DFT results

Compound  Symmetry  Method  Result
Ba2Rh2Cu  Immm  r2SCAN  absorption of a small sphere in water (400 to 700 nm) 15 μm²/μm³; absorption of a small sphere in water (700 to 1350 nm) 5.3 μm²/μm³
monoclinic lithium chromium selenide LiCr$_{5}$Se$_{8}$  Cm  r2SCAN  volume 22.1 Å³ per atom
trigonal strontium cobalt tantalum oxide Sr$_{3}$CoTa$_{2}$O$_{9}$  P$\bar{3}$m1  HSE06  computed band gap 3.41 eV
orthorhombic barium cobalt fluoride BaCoF$_{5}$  P2$_{1}$2$_{1}$2$_{1}$  r²SCAN+U  distance to the next valence band of its spin 0.00 eV
monoclinic Ru$_{2}$Ca$_{2}$B$_{2}$C  C2/m  r2SCAN  elastic constant (C44) 24.4 GPa; elastic constant (C55) 55.8 GPa; elastic constant (C66) 57.2 GPa; elastic constant (C15) -6.3 GPa; elastic constant (C25) 7.9 GPa; elastic constant (C35) -10.9 GPa
monoclinic cesium plutonium oxide Cs$_{5}$PuO$_{6}$  C2/m  r2SCAN  net magnetic moment 0.08 μB per atom
monoclinic intermetallic Ca$_{4}$RhIr  C2/c  r2SCAN  field gradient Vzz (Rh) -8.66 ×10²¹ V/m²; field gradient's asymmetry (Rh) 0.23
Li2US4  Imma  HSE06  computed least direct gap 1.67 eV; computed band gap with spin-orbit coupling 1.33 eV; computed least direct gap with spin-orbit coupling 1.33 eV
ScZr2Rh3  P4/mmm  r2SCAN  wavelength (dip in reflectance) 480 nm; reflectance (dip in reflectance) 34 %
monoclinic intermetallic Ta$_{2}$Pd$_{6}$Pt  C2/m  r2SCAN  permittivity at 633 nm (ε1) 4.2; permittivity at 633 nm (ε2) 25
orthorhombic intermetallic TaRuZn  Cmcm  r2SCAN  field gradient Vzz (Ta) 17.7 ×10²¹ V/m²; field gradient's asymmetry (Ta) 0.39; quadrupole coupling size (Ta) 1360 MHz; highest NQR line (Ta) 287 MHz; field gradient Vzz (Ru) 1.41 ×10²¹ V/m²; field gradient's asymmetry (Ru) 0.10
tetragonal Cd$_{5}$OS$_{4}$  I$\bar{4}$m2  r2SCAN  distance to the next valence band 0.00 eV
TlCu(SO4)2  P-3  r2SCAN  effective density of valence states at 300 K 1.1e+20 per cm³; distance to the next valence band of its spin 0.37 eV; distance to the valence top of the other spin 0.11 eV
orthorhombic ordered Hf$_{1.5}$Ti$_{0.5}$N  Amm2  r2SCAN  volume 14.6 Å³ per atom
monoclinic copper mercury cobalt fluoride CuHgCoF$_{6}$  C2/c  r²SCAN+U  formation energy -1.92 eV per atom
monoclinic Y$_{6}$P$_{3}$TeS$_{2}$  C2/m  r2SCAN  permittivity at 633 nm (ε1) 2.4; permittivity at 633 nm (ε2) 1.7